Calculated properties

Task: estimate the DFT-r2SCAN result for GeSiSO3 (P1).
Answer: GeSiO4–GeSiS4 mixing energy (I-4 endmembers as reference) 39.23 meV per atom

Task: estimate the DFT-PBE result for the (001) surface of TaGeSi (C2) (13.3 Å film).
Answer: near-Fermi-level density of states (DOS, window half-width ≈ 0.2 eV) 0.534 states/eV per atom

Q: What does optB86b-vdW give for RuNiGeSi (P2_1/m)?
A: The computed E_gap is 0.00 eV.

Q: What does PBE+U give for the (1 0 0) facet of Zn2SeS (Pmn2_1) (7.8 Å thick film) (remark: doubtful: it includes the strain energy of another functional's geometry)?
A: The surface formation energy is 0.31 J/m^2.

Task: estimate the r²SCAN+D3(BJ)-ATM result for Ga4Se3S (Cm).
Answer: volume per atom 24.0 A^3/atom

Task: estimate the PW91 result for an atomically thin sheet of MoReS4.
Answer: near-Fermi-level density of states (DOS, window half-width ≈ 0.4 eV) 0.456 states/eV per atom

Task: estimate the LAK result for a neutral B vacancy (site 2 of 4) in B6P5N (Cm) (36-atom cell, from the pure elements) (remark: doubtful: it includes the strain energy of another functional's geometry).
Answer: formation enthalpy 3.80 eV

Task: estimate the DFT-r2SCAN result for a substitutional Ge atom (site 2 of 2) in R8 Si (site fraction 1/32).
Answer: lattice parameter along the a axis 9.441 angstrom, length of lattice vector c 5.666 angstrom, average bond length at the dopant site (4 nearest neighbors) 2.431 angstrom and relative variation of the volume per atom 0.394 %